Calculated properties

| Crystal | Symmetry | Theory | Formation energy per atom [eV/atom] | observed |
|---|---|---|---|---|
| K4Na2PAs | P-6m2 | r²SCAN | -0.46 | - |
| Ir3Si | P4/mmm | MACE-MPA-0 (machine-learned potential) | -0.22 | Ir3Si (I4/mcm): formation enthalpy = -36.7 kcal/mol (298 K) |
| HgCN2 (mercury(II) cyanamide) | I-42d | GGA-PBEsol | 0.45 | HgCN2 (phase not stated): formation enthalpy = 276 kJ/mol (298 K) |
| Ga4GeSb2Te | I-42m | MS0 | -0.15 | - |